Computed values

Task: estimate the WC result for La substituting for Sr in Sr2CoMoO6 (I4/m) (1 in 6) (remark: not the ground state).
Answer: electronic DOS in a window of about ±0.4 eV centered on the Fermi energy 0.310 states/eV per atom, near-E_F spin polarization -84.02 %, total magnetic moment per cell 8 Bohr magnetons and maximum site-projected spin moment 2.485 Bohr magnetons

Q: What does DFT-PBEsol give for neutral V_Pb in rhombohedral cesium lead trifluoride (30-atom host supercell, chemical potentials taken from the elemental phases)?
A: The formation energy is 3.9 eV.

Q: What does DFT-PBEsol give for Y4AsTe3 (I4/mmm)?
A: The volume per atom is 27 Å³/atom.

Q: What does DFT-PBEsol give for Cu2Ce2Mg (P4/mbm)?
A: The volume per atom is 21 Å³/atom.

Task: estimate the PET-OMAD-S (machine-learned potential) result for Pt2RuSc3 (P-3m1) (remark: doubtful: the cell is unstable against strain in DFT).
Answer: polycrystalline shear modulus in the Voigt-Reuss-Hill approximation 21.95 GPa, isotropic Young's modulus in the Voigt–Reuss–Hill (VRH) scheme 62.63 GPa, c11 209.3 GPa, c12 123.6 GPa, c13 96.93 GPa and c33 231.5 GPa

Task: estimate the DFT-PBEsol result for N substituting for B in Sc2Rh5B2Si (P4/mbm) (1 in 8).
Answer: electronic DOS in a window of about ±0.4 eV centered on the Fermi energy 0.325 states/eV per atom

Q: What does r²SCAN+rVV10 give for Bi_Te (site 2 of 4) in W3MoTe8 (Imm2) (x_Bi = 6.25%)?
A: The unit cell dimension a is 3.548 angstrom, the lattice constant b is 28.62 angstrom, the c lattice constant is 6.121 angstrom, the doped-site bond distance d_avg, averaged over the 3 nearest neighbours is 2.860 angstrom and the lattice volume change on a per-atom basis is 0.299 %.

Task: estimate the DFT-PBEsol result for SnCu2MgTe4 (P-42m).
Answer: polycrystalline shear modulus in the Voigt-Reuss-Hill approximation 16.89 GPa, isotropic Young's modulus in the Voigt–Reuss–Hill (VRH) scheme 45.43 GPa, c11 62.80 GPa, c12 41.67 GPa, c13 41.33 GPa and c33 65.29 GPa

Task: estimate the r²SCAN+SOC result for the Ag2CaLi2As2(10-11) surface (R-3m) (d_slab = 3.7 Å).
Answer: CBM depth below vacuum 3.4 eV

Task: estimate the hybrid DFT (HSE06) result for Bi_Si in orthorhombic barium orthosilicate (Pnma) (1 of 4 replaced).
Answer: calculated largest E_g near the Fermi energy 2.176 eV, calculated electronic gap between occupied and empty levels 1.800 eV, total magnetic moment per cell 1 Bohr magnetons and maximum site-projected spin moment 0.331 Bohr magnetons

Q: What does DFT (r2SCAN) give for Sn4MoNb (I4/mcm)?
A: The formation energy is 0.0 eV per atom.

Task: estimate the DFT (r2SCAN) result for PdScSi (P-6m2).
Answer: formation energy -1.0 eV per atom

Q: What does PET-OMat-S+D3(BJ) (machine-learned potential) give for GaSi2P (I-42d)?
A: The bulk elastic modulus is 85 GPa.

Q: What does r²SCAN+rVV10 give for neutral V_Si in Pd5YCaSi2 (P4/mmm) (36-atom host supercell, chemical potentials taken from the elemental phases)?
A: The formation energy is 2.4 eV.

Task: estimate the DFT (r2SCAN) result for Nb2Cu (P4/nmm).
Answer: electronic DOS in a window of about ±0.2 eV centered on the Fermi energy 0.713 states/eV per atom

Task: estimate the hybrid DFT (HSE06) result for neutral Zn_Ni in ZnNi4Sc (F-43m) (24-atom host supercell, chemical potentials taken from the elemental phases) (remark: doubtful: it includes the strain energy of another functional's geometry).
Answer: formation energy 0.0 eV

Task: estimate the DFT-PBEsol result for the (11-20) surface of PtPdNi2 (R3m) (4.0 Å film).
Answer: surface formation energy 2.2 J/m2

Task: estimate the SevenNet-l3i5+D3(BJ) (machine-learned potential) result for InBiS3 (Cm).
Answer: volume per atom 23 Å³/atom

Task: estimate the BEEF-vdW result for Zr4Hf4CN (C2/m).
Answer: formation energy -0.6 eV per atom

Task: estimate the hybrid DFT (HSE06) result for neutral V_Hf in a sheet of PtHfSe2Te2 (simulation box of 36 atoms).
Answer: calculated largest E_g near the Fermi energy 0.523 eV and calculated electronic gap between occupied and empty levels 0.000 eV

Q: What does r²SCAN-L give for neutral V_Zr in InAg2Zr (Fm-3m) (simulation box of 32 atoms)?
A: The electronic DOS in a window of about ±0.4 eV centered on the Fermi energy is 0.363 states/eV per atom.

Q: What does DFT (r2SCAN) give for AgPtO2 (C2/m)?
A: The formation energy is -0.4 eV per atom.

Q: What does hybrid DFT (HSE06) give for Au_Zn in Zn2SbNi3O8 (R-3m) (1 of 4 replaced) (remark: not the ground state)?
A: The electronic DOS in a window of about ±0.4 eV centered on the Fermi energy is 0.125 states/eV per atom, the near-E_F spin polarization is 100 %, the total magnetic moment per cell is 9 Bohr magnetons and the maximum site-projected spin moment is 1.573 Bohr magnetons.

Task: estimate the PET-MAD-S 1.6 (machine-learned potential) result for neutral V_Nb (site 2 of 3) in Nb5TaC3 (R3) (36-atom host supercell, chemical potentials taken from the elemental phases).
Answer: formation energy 4.3 eV

Q: What does r²SCAN+SOC give for Al substituting for Zn (site 3 of 4) in Zn2SSe (Pmc21) (1 in 16)?
A: The calculated largest E_g near the Fermi energy is 2.006 eV and the calculated electronic gap between occupied and empty levels is 0.000 eV.

Q: What does r²SCAN-L give for Be2SeTe (I-42d)?
A: The calculated minimum direct energy gap is 2.538 eV.

Q: What does MACE-MPA-0 (machine-learned potential) give for the Pt3W(1 0 0) surface (Pmmn) (d_slab = 9.1 Å)?
A: The surface formation energy is 1.9 J/m2.

Q: What does hybrid DFT (HSE06) give for Ca substituting for Cd in Cu2CdGeTe4 (I-42m) (1 in 4)?
A: The calculated electronic gap between occupied and empty levels is 0.815 eV.

Task: estimate the DFT-PBEsol result for the Mo8W2Ta(0 0 1) surface (C2/m) (d_slab = 5.9 Å).
Answer: surface formation energy 3.7 J/m2

Q: What does PBEsol+DMFT give for the (101) surface of MnFe2Al3 (P4/mmm) (5.4 Å film)?
A: The maximum PM-phase persistent d-shell moment is 2.858 Bohr magnetons and the largest equal-time local magnetic moment of any d shell is 3.193 Bohr magnetons.

Q: What does hybrid DFT (HSE06) give for a freestanding sheet of SnGeSTe (Pm) (1 monolayer)?
A: The calculated minimum direct energy gap is 1.284 eV and the direction-averaged hole mass m_h (harmonic mean) is 0.150 m₀.

Task: estimate the DFT-PBEsol result for cerium gallate (R-3c).
Answer: total magnetic moment per atom 0.2 Bohr magnetons per atom